Q: What does DFT-r2SCAN give for a (10-2)-oriented Zr5Mg2O12 surface in No. 2?
A: The specific surface energy is 1.21 J/m^2.